Calculated properties

Nb_Hf-doped HfS2 (P-3m1) at 11.1% site fraction, 1.7×10²¹ Nb/cm³, layered crystal in bulk form, neutral dopant superlattice, r2SCAN+rVV10 cell parameters of the undoped host, SOC excluded | HSE06 on r²SCAN+rVV10 geometries (remark: not checked against measurements; its carriers are neither clearly free nor bound) | calculated mean energy of the second-lowest majority-spin Nb d gap level relative to the VBM: 1.48 eV | calculated bottom of the second-lowest majority-spin Nb d level in the gap (above the valence band edge): 1.48 eV | calculated top of the second-lowest majority-spin Nb d level in the gap (above the valence band edge): 1.48 eV | percentage occupation of the second-lowest majority-spin Nb d-derived level in the band gap: 0.0 % | share on Nb of the second-lowest majority-spin Nb d level in the gap: 64 %